- WMo2Re (space group P4/mmm): SCAN (remark: doubtful: it includes the strain energy of another functional's geometry) formation energy 0.02 eV/atom
- Sc2YAlO6 (space group R-3): LDA (remark: doubtful) hole mass (harmonic mean over directions) 1.477 m_e
- WPd3 (space group I4/mmm): r2SCAN (remark: without LO-TO splitting) highest zone-center phonon frequency 227 cm-1
- HfIn2Sn (space group I-4m2): HISS (remark: without LO-TO splitting) highest zone-center phonon frequency 153 cm-1
- Ti2Ag (space group I4/mmm): MACE-MPA-0 (machine-learned potential) volume 17.2 Å³/atom
- Y6SbAs3Se2 (space group C2): LDA density of states within about 0.4 eV of the Fermi level 0.306 states/eV per atom
- AuZn3 (space group P63/mmc): r2SCAN+SOC formation energy -0.17 eV/atom; vs observed: AuZn3 (Pm-3n): formation enthalpy = -93.8 kJ/mol, or -0.243 eV/atom (298 K)
- CuNiP (space group F-43m): SOGGA (remark: without LO-TO splitting) highest zone-center phonon frequency 348 cm-1
- WVS2Se2 (space group P3m1): LDA net magnetic moment 0.08 μB/atom
- KRbLaSbSe4 (space group P2/m): PBEsol (remark: doubtful) hole mass (harmonic mean over directions) 0.722 m_e
- GaAl3P2Sb2 (space group P-4m2): PET-OMat-S (machine-learned potential) elastic constant C44 44.06 GPa, Poisson's ratio (Hill average) 0.266, Vickers hardness (empirical estimate) 5.101 GPa, longitudinal speed of sound in a polycrystal 5.302 km/s, transverse speed of sound in a polycrystal 2.992 km/s, elastic Debye temperature 338.5 K
- V3IrGeSi3 (space group R3): N12 volume 13.2 Å³/atom
- Ba3HfTi2P6 (space group C2/m): r2SCAN+D3(BJ)+SOC volume 23.0 Å³/atom
- NiPtAl4 (space group P4/mmm): WC calculated band gap 0.00 eV
- Cs6Ag3AuI2 (space group I4mm): LDA (remark: doubtful: it includes the strain energy of another functional's geometry) formation energy -0.51 eV/atom
- IrSF (space group R3m): vdW-DF3-opt1 volume 15.8 Å³/atom
- AlTaO4 (space group C2/m): GW (G₀W₀@r2SCAN) calculated smallest direct gap 6.797 eV
- Ca2BrF3 (space group Pn-3m): r2SCAN+D3(BJ)-ATM (remark: doubtful: the cell and its end members may not have kept one structure) energy of mixing from CaF2 and CaBr2 in the Fm-3m structure 394.0 meV/atom
- Ti2Ge (space group I4/mcm): r2SCAN+SOC formation energy -0.62 eV/atom
- Hf6NbCr2In3 (space group Cmmm): HSEsol calculated band gap 0.00 eV
- SnZn4Te5 (space group Imm2): TASK calculated smallest direct gap 2.150 eV
- MgFeNi2C (space group P4/mmm): PBEsol lowest optical phonon at the zone centre (negative if imaginary) 111.4 cm⁻¹
- LaNi2Mg (space group R-3m): SevenNet-l3i5 (machine-learned potential) shear modulus (Hill average) 23.52 GPa, Young's modulus (Hill average) 62.14 GPa, elastic constant C11 112.5 GPa, elastic constant C12 68.82 GPa, elastic constant C13 31.19 GPa, elastic constant C33 68.05 GPa
- MgSnAs2 (space group Pna21): PET-MAD-S 1.6 (machine-learned potential) volume 27.8 Å³/atom